DFT results

amorphous InGaZnO4, O atom (bonded to 1 Ga and 2 Zn; 2.54 Å from the defect) at interstitial H (charge +1; as a hydroxyl; nearest metals Ga at 2.3 Å, In at 2.6 Å, Ga at 2.6 Å, Zn at 2.7 Å and Ga at 2.9 Å); LAK on r2SCAN geometries (remark: such values missed their lab check; a learned potential made the glass); quadrupole coupling C_Q of ¹⁷O: 4.94 MHz
silicon, substitutional Fe (FeSi), charge -1, spin 5/2, about Td symmetry, nucleus: Fe with 4 Si at 2.39 Å, part of the defect and with the most spin; HSE06 (remark: transition-metal guests' couplings missed their lab check; the orbital term is left out, and may be large); principal ⁵⁷Fe hyperfine value (smallest in size): -6.34 MHz; principal ⁵⁷Fe hyperfine value (middle in size): -6.34 MHz; principal ⁵⁷Fe hyperfine value (largest in size): -6.34 MHz; core-polarization part of the isotropic ⁵⁷Fe hyperfine coupling: -22.8 MHz
SiO₂ on biaxially strained Si₀.₇₅Ge₀.₂₅(001) (in-plane lattice constant of Si), Si dangling bond (backed by two Si and one Ge, a centre of the Pb family) near the interface, 0.9 Å into the Si0.75Ge0.25 from interface 1, total charge 0, reaction: Si-H + HCl → Si-Cl + H2; r²SCAN (remark: one path at one site in one model; not checked against measurements); energy of the initial state relative to the neutral passivated site alone and HCl in the gas: 0.52 eV; energy of the transition state relative to the neutral passivated site alone and HCl in the gas: 1.38 eV; energy of the final state relative to the neutral passivated site alone and HCl in the gas: -0.33 eV; reaction energy from separated reactants to separated products: -0.60 eV
wurtzite Al₀.₇₅Sc₀.₂₅N doped with 8.33% Y on the cation sites, (0001) thin film under 0% biaxial strain, one quasirandom Al₃₂Sc₁₂Y₄N₄₈ supercell; r2SCAN+rVV10 (remark: this method missed its lab check); electromechanical coupling kt²: 17.6 %
loss of one H atom from adsorbed SiH₃OCH(CH₃)₂ to the surface, forming SiH₂OCH(CH₃)₂* and H*, on Si-terminated TiSi₂ (C54) (111); r2SCAN+rVV10//rev-vdW-DF2 (remark: the same calculation in rev-vdW-DF2 missed its lab check); activation barrier from the adsorbed reactant: 0.11 eV; energy of the transition state relative to the gas-phase reactant: -0.64 eV
reaction Ir(EtCp)(cod)* → Ir(cyclo[C(CHCH3)CHCHCHCH])(cod)* + H* on Ir(111) precovered with 0.6 (EtCp) per nm², 1.61 nm² cell, cod: 1,5-cyclooctadiene; rev-vdW-DF2 (remark: this method missed its lab check on clean surfaces' barriers); activation barrier from the adsorbed reactant: 0.75 eV
YF₃ (010), reaction Y* + F* + SiI4(g) → YI* + SiFI3(g) at a top Y atom (originally bonded to 8 F), A = 1.66 nm² per surface cell; r2SCAN+rVV10 (remark: not checked against measurements); reaction energy of the ligand's uptake: -0.41 eV
polar orthorhombic (Pca21) ZrO2 with La on 12.5% of the cation sites and compensating vacancies on 3.12% of the O sites, with the dopants filling adjacent cation planes in turn, normal to the polar phase's a axis, stress-free, Zr28La4O62 cell, single domain, axis 1 the long one and 3 along the polarization as counted from fluorite; r2SCAN+rVV10 (remark: not checked against measurements; a more distorted form of the stress-free polar phase is lower); elastic constant C44: 61 GPa; elastic constant C55: 60 GPa; elastic constant C66: 71 GPa
neopentane adsorbed on α-cristobalite SiO2(101) with 4.9 single silanols per nm², molecularly adsorbed at 0.61 per nm²; r2SCAN+rVV10; deformation energy of the surface: 0.05 eV; deformation energy of the adsorbate: 0.01 eV; interaction energy of the deformed adsorbate and surface: -0.40 eV; nonlocal dispersion term of the adsorption energy: -0.23 eV
AlMe3 adsorbed on hydroxylated β-Ga2O3(010), with 5.8 terminal OH and 5.8 bridging OH per nm², molecularly adsorbed at 0.73 per nm²; rev-vdW-DF2//r2SCAN+rVV10 (remark: not checked against measurements; counts from the monomer, though the vapour can be largely dimers; at best metastable, as a reacted form is lower in r2SCAN+rVV10); adsorption energy (negative if bound): -1.31 eV
gaseous ZnCl2(PH3), name: dichloro(phosphine)zinc; PBE0-D3(BJ)//ωB97X-D3(BJ) (remark: not checked against measurements); vertical ionization energy: 10.02 eV; adiabatic electron affinity (the anion is in loosely held pieces): 0.86 eV; anion vertical detachment energy (the anion is in loosely held pieces): 2.56 eV
Mn-for-Al substitution at the Σ5 (310)[001] STGB of θ-CuAl₂, Al-site substitution at the loosest site, GB area per solute 0.91 nm²; r²SCAN (remark: not checked against measurements); segregation energy from a substitutional site in bulk CuAl2 (negative if bound): -0.40 eV